Calculated properties

When MgCdSe2 in R3m (at 4.5 GPa) is calculated with DFT (PBEsol), the mh* (harmonic average over directions) is 0.315 m_e. We ran DFT (PBEsol) on BaZrO3 in I4/mcm (-1.5% uniaxial strain along [001]) (remark: doubtful) and found that its mh* (harmonic average over directions) is 1.257 m_e. When ZrOS in P-4m2, tetragonal is calculated with DFT (PBEsol) (remark: doubtful), the mh* (harmonic average over directions) is 3.972 m_e. When HfSSe in P3m1, trigonal (biaxially strained by +3% in the (0001) plane, cell otherwise fixed) is calculated with r2SCAN+D3(BJ), the mh* (harmonic average over directions) is 0.311 m_e, the E_strained − E_unstrained is 20.58 meV/atom and the mean in-plane stress σ∥ (positive = tensile) is 4.486 GPa. When Sc2Ge2Te5 in P-3m1, trigonal (uniaxial [0001] strain of -3.6%, laterally clamped) is calculated with rev-vdW-DF2, the mh* (harmonic average over directions) is 0.312 m_e, the E_strained − E_unstrained is 7.528 meV/atom and the uniaxial tensile stress (negative in compression) is -2.465 GPa. When SiO2 in Pna21 is calculated with SCAN (remark: doubtful), the mh* (harmonic average over directions) is 2.268 m_e. When Al3Ga4ScN8 in Pm, monoclinic (uniaxially strained by -3% along [100]) is calculated with mBJ, the mh* (harmonic average over directions) is 0.832 m_e. When Zn5STe4 in R3m, rhombohedral is calculated with DFT-LDA, the mh* (harmonic average over directions) is 0.190 m_e. We ran DFT (PBE) on BaSr2Ti3O9 in Cmmm (remark: doubtful) and found that its mh* (harmonic average over directions) is 1.189 m_e. When TiSnSr2O6 in P4/mmm, tetragonal is calculated with r2SCAN meta-GGA (remark: doubtful), the mh* (harmonic average over directions) is 1.142 m_e. When BN in P-6m2 (+3% biaxial strain in the (0001) plane) is calculated with LDA (VWN) (remark: doubtful), the mh* (harmonic average over directions) is 0.923 m_e. When galena (PbS) (uniaxially strained by +0.8% along [001]) is calculated with PW91, the mh* (harmonic average over directions) is 0.140 m_e. As measured, unstrained PbS (halite, Fm-3m) has a hole mass of 0.1 m_e (density-of-states). We ran DFT-LDA on CuBiSO in P4/nmm, tetragonal and found that its mh* (harmonic average over directions) is 0.616 m_e. We ran DFT-LDA on Al2Sc3InN6 in P3m1, trigonal and found that its mh* (harmonic average over directions) is 0.628 m_e. When GeSi3O8 in P-4, tetragonal is calculated with DFT (PBE) (remark: doubtful), the mh* (harmonic average over directions) is 5.988 m_e. We ran r2SCAN meta-GGA on VTa3O10 in Pm, monoclinic (biaxially strained by -0.8% in the (001) plane) and found that its mh* (harmonic average over directions) is 2.325 m_e, its E_strained − E_unstrained is 1.682 meV/atom and its mean in-plane stress σ∥ (positive = tensile) is -2.178 GPa. When InScN2 in P3m1 (on the lattice of YScN2) is calculated with r2SCAN+rVV10, the mh* (harmonic average over directions) is 0.446 m_e. When MoWO6 in P21, monoclinic is calculated with DFT (PBEsol) (remark: doubtful), the mh* (harmonic average over directions) is 1.653 m_e. We ran mBJ on AlGaIn2S5O in Cm, monoclinic (uniaxially strained by -2.4% along [010]) (remark: doubtful) and found that its mh* (harmonic average over directions) is 0.786 m_e. We ran DFT (PBEsol) on Li7NbO6 in R3 and found that its mh* (harmonic average over directions) is 1.183 m_e. We ran PBE+U on Rb3TiF7 in P4/mbm (-1.5% uniaxial strain along [100]) (remark: doubtful) and found that its mh* (harmonic average over directions) is 5.039 m_e. We ran DFT (PBE) on B2Nb2SO7 in Cm, monoclinic (biaxially strained by -3% in the (010) plane) and found that its mh* (harmonic average over directions) is 1.311 m_e, its E_strained − E_unstrained is 26.47 meV/atom and its mean in-plane stress σ∥ (positive = tensile) is -14.27 GPa. When BaCaW2O8 in I-4 is calculated with DFT (PBEsol) (remark: doubtful), the mh* (harmonic average over directions) is 2.401 m_e. We ran rev-vdW-DF2 on Ti2SrBaO6 in P4/mmm, tetragonal (pressurized to 3 GPa) (remark: doubtful) and found that its mh* (harmonic average over directions) is 1.135 m_e. We ran DFT (PBEsol) on AlGa3SbPAs2 in Pm, monoclinic (biaxially strained by -0.75% in the (001) plane) (remark: doubtful) and found that its mh* (harmonic average over directions) is 0.292 m_e. When GaB2N2P in P3m1 is calculated with r2SCAN meta-GGA, the mh* (harmonic average over directions) is 0.357 m_e. When ZrHf3O8 in Amm2, orthorhombic (uniaxially strained by -1.6% along [100]) is calculated with DFT (PBE) (remark: doubtful), the mh* (harmonic average over directions) is 1.181 m_e. We ran PBE+D3 on BiCdO2Cl in P21/m, monoclinic (uniaxially strained by -1% along [001]) (remark: doubtful) and found that its mh* (harmonic average over directions) is 1.421 m_e. When Sn2LaKO6 in P4/mmm, tetragonal (biaxially strained by +2% in the (110) plane) is calculated with r2SCAN+rVV10, the mh* (harmonic average over directions) is 1.916 m_e, the E_strained − E_unstrained is 10.60 meV/atom and the mean in-plane stress σ∥ (positive = tensile) is 6.217 GPa. When Sc2InBiO6 in Cm is calculated with DFT-LDA, the mh* (harmonic average over directions) is 1.628 m_e. When Sc3GaAl2N6 in Cm is calculated with DFT (PBEsol) (remark: doubtful), the mh* (harmonic average over directions) is 1.462 m_e. We ran DFT (PBE) on HfZr3S8 in P-4m2 (remark: doubtful) and found that its mh* (harmonic average over directions) is 0.368 m_e.